Calculated properties

revPBE0 gives monoclinic Ag<sub>2</sub>Ga<sub>2</sub>S<sub>3</sub>Te [C2] (biaxial ε<sub>∥</sub> = +1.5%, (010) plane) (remark: without LO-TO splitting) an ω<sub>max</sub>(Γ) of 336 cm^-1.
GGA-PBEsol predicts that tetragonal silver gallium tin oxide (AgGaSnO<sub>4</sub>) [I-4] (remark: without LO-TO splitting) has an ω<sub>max</sub>(Γ) of 735 cm^-1.
PET-OMat-S (machine-learned potential) predicts that tetragonal GeSi<sub>3</sub>Sn<sub>2</sub> [I-4m2] (remark: without LO-TO splitting) has an ω<sub>max</sub>(Γ) of 355 cm^-1.
GGA-PBEsol predicts that tetragonal BeCN<sub>2</sub> [I-4m2] (pressure: 5 GPa) (remark: without LO-TO splitting) has an ω<sub>max</sub>(Γ) of 2198 cm^-1.
GGA-PBEsol predicts that beta-aluminum titanate (biaxial ε<sub>∥</sub> = +1.5%, (100) plane) (remark: without LO-TO splitting) has an ω<sub>max</sub>(Γ) of 847 cm^-1.
HSE06 gives hexagonal tantalum phosphide (Ta<sub>2</sub>P<sub>3</sub>) [P-6m2] (remark: without LO-TO splitting) an ω<sub>max</sub>(Γ) of 551 cm^-1.
GGA-PBEsol predicts that hexagonal beryllium copper phosphide (BeCuP) [P6<sub>3</sub>mc] (remark: without LO-TO splitting) has an ω<sub>max</sub>(Γ) of 644 cm^-1.
PET-MAD-S 1.6 (machine-learned potential) gives rhombohedral intermetallic Ta<sub>2</sub>W<sub>4</sub>Nb [R-3m] (remark: without LO-TO splitting) an ω<sub>max</sub>(Γ) of 196 cm^-1.
r²SCAN predicts that monoclinic Cd<sub>4</sub>Hg<sub>2</sub>S<sub>3</sub>Se<sub>2</sub>Te [Cm] (biaxial ε<sub>∥</sub> = -3.6%, (001) plane) (remark: without LO-TO splitting) has an ω<sub>max</sub>(Γ) of 298 cm^-1.
r2SCAN+D3(BJ) predicts that trigonal NbSSe<sub>3</sub>W [P3m1] (pressure: 8 GPa) (remark: without LO-TO splitting) has an ω<sub>max</sub>(Γ) of 425 cm^-1.
r²SCAN gives tetragonal Cu<sub>2</sub>GeTe<sub>4</sub>Zn [I-4] (ε<sub>biax</sub> = -1.5% in the (001) plane, all other strains zero) (remark: without LO-TO splitting) an ω<sub>max</sub>(Γ) of 223 cm^-1.
LDA gives orthorhombic magnesium zirconium nitride (MgZr<sub>3</sub>N) [Pmmm] (remark: without LO-TO splitting) an ω<sub>max</sub>(Γ) of 596 cm^-1.